## IrCo3Si4 (space group R3)
SevenNet-l3i5 (machine-learned potential) results
bulk modulus: 221 GPa

## ordered Sn0.5Ge0.5 (space group F-43m)
GGA-PBEsol results
bulk modulus: 45 GPa

## ordered Ta1.5Nb1.5Sb (space group Pmm2)
PET-OMat-S (machine-learned potential) results
bulk modulus: 167 GPa

## SnWS3Te (space group P2_1/m)
rVV10 results
bulk modulus: 33 GPa